## La-Pt-Zn compound La2Pt9Zn in Cmmm, #65
DFT-r2SCAN results
bare conduction-electron plasma energy Ep: 3.63 eV
minimum unscreened plasma energy over polarizations: 3.37 eV
−ε1/ε2 at 633 nm: 0.15
solar absorptance of an opaque sample: 37 %
fraction of daylight transmitted by a 10-nm-thick film: 20 %
hyperbolic bandwidth: 0.00 eV

## Sm-Ni-Sn compound SmNi4Sn2 in I4/mcm, #140
DFT-r2SCAN results
bare conduction-electron plasma energy Ep: 3.60 eV
minimum unscreened plasma energy over polarizations: 3.24 eV
lowest plasmon energy: 14.10 eV
−ε1/ε2 at 633 nm: 0.08
solar absorptance of an opaque sample: 46 %
fraction of daylight transmitted by a 10-nm-thick film: 32 %

## Y2ScTe3 (yttrium scandium telluride) in Immm, #71
r2SCAN+rVV10 results
bare conduction-electron plasma energy Ep: 4.80 eV
minimum unscreened plasma energy over polarizations: 4.08 eV
lowest plasmon energy: 16.17 eV
−ε1/ε2 at 633 nm: 0.71
solar absorptance of an opaque sample: 46 %
fraction of daylight transmitted by a 10-nm-thick film: 79 %

## Y3Ir2Sn4 in C2/m
DFT-r2SCAN results
bare conduction-electron plasma energy Ep: 2.82 eV
minimum unscreened plasma energy over polarizations: 2.11 eV
lowest plasmon energy: 14.53 eV
solar absorptance of an opaque sample: 49 %
fraction of daylight transmitted by a 10-nm-thick film: 25 %
hyperbolic bandwidth: 0.00 eV